We ran r2SCAN meta-GGA on SrPdAl3 (space group I4mm) (+3.38% shear deformation between [001] and [110]) and found that its avg. NN distance rNN is 2.679 Å, its minimum first-shell distance around Al is 2.531 Å and its distance from aluminum to the furthest atom in its first coordination sphere is 3.111 Å.
We ran r2SCAN meta-GGA on V6Mo3MnCr2 (space group Cmmm) ([010] axis strained by +2.4%, remaining dimensions unchanged) and found that its avg. NN distance rNN is 2.557 Å, its minimum first-shell distance around Mn is 2.537 Å and its distance from manganese to the furthest atom in its first coordination sphere is 2.574 Å.
We ran r2SCAN meta-GGA on Pt3Pd2 (space group P-3m1) (using the Pt3Au2 cell parameters) and found that its avg. NN distance rNN is 2.794 Å and its mean distance between the palladium site and the 12 closest atoms is 2.832 Å.
When CsYSe2 (space group R3m) (using the CsScSe2 cell parameters) is calculated with HSE06 hybrid DFT, the avg. NN distance rNN is 2.977 Å and the mean distance between the yttrium site and the 6 closest atoms is 2.825 Å.
When Sr3Ca5As4 (space group C2) (+1.12% shear deformation between [010] and [001]) is calculated with r2SCAN meta-GGA, the avg. NN distance rNN is 3.033 Å, the minimum first-shell distance around As is 2.937 Å and the distance from arsenic to the furthest atom in its first coordination sphere is 3.610 Å.
When Sr2AgO2I (space group R-3m) (on the lattice of Sr2AgO2Br) is calculated with r2SCAN meta-GGA, the avg. NN distance rNN is 2.357 Å and the mean distance between the iodine site and the 6 closest atoms is 3.344 Å.
We ran r2SCAN meta-GGA on FeGa3 (iron trigallide) (space group P42/mnm) (using the OsGa3 cell parameters) and found that its avg. NN distance rNN is 2.463 Å and its mean distance between the iron site and the 9 closest atoms is 2.566 Å.
When WRu3Si4 (space group R3) (+0.75% shear deformation between [11-20] and [1-100]) is calculated with r2SCAN meta-GGA, the avg. NN distance rNN is 2.391 Å, the minimum first-shell distance around W is 2.454 Å and the distance from tungsten to the furthest atom in its first coordination sphere is 2.896 Å.
When BeHgGeS4 (space group I-4) (using the BeHgGeSe4 cell parameters) is calculated with HSE06 hybrid DFT, the avg. NN distance rNN is 2.261 Å and the mean distance between the sulfur site and the 3 closest atoms is 2.367 Å.
We ran r2SCAN meta-GGA on CuGa3Sb2Te2 (space group P-4m2) (using the CuGa3As2Te2 cell parameters) and found that its avg. NN distance rNN is 2.513 Å and its mean distance between the antimony site and the 4 closest atoms is 2.543 Å.
When MgZn2S2Te (space group P3m1) (using the CdZn2S2Te cell parameters) is calculated with r2SCAN meta-GGA, the avg. NN distance rNN is 2.456 Å and the mean distance between the magnesium site and the 4 closest atoms is 2.493 Å.
We ran r2SCAN meta-GGA on TiMo3CN3 (space group Pm-3m) (using the TiNb3CN3 cell parameters) and found that its avg. NN distance rNN is 2.196 Å and its mean distance between the molybdenum site and the 6 closest atoms is 2.196 Å.
When LuAgSn (space group P63mc) (on the lattice of ScAgSn) is calculated with r2SCAN meta-GGA, the avg. NN distance rNN is 2.804 Å and the mean distance between the lutetium site and the 14 closest atoms is 3.249 Å.
We ran DFT (PBEsol) on Pb4Hg2Se2TeS3 (space group C2) (using the Cd4Hg2Se2TeS3 cell parameters) and found that its avg. NN distance rNN is 2.685 Å and its mean distance between the lead site and the 4 closest atoms is 2.928 Å.
We ran HSE06 hybrid DFT on ScBiS3 (space group R3c) ([1-100] axis strained by +1.6%, remaining dimensions unchanged) and found that its avg. NN distance rNN is 2.594 Å, its minimum first-shell distance around Sc is 2.563 Å and its distance from scandium to the furthest atom in its first coordination sphere is 2.645 Å.
When NaBiF4 (sodium bismuth fluoride) (space group I41/amd) (using the AgBiF4 cell parameters) is calculated with r2SCAN meta-GGA, the avg. NN distance rNN is 2.414 Å and the mean distance between the sodium site and the 8 closest atoms is 2.513 Å.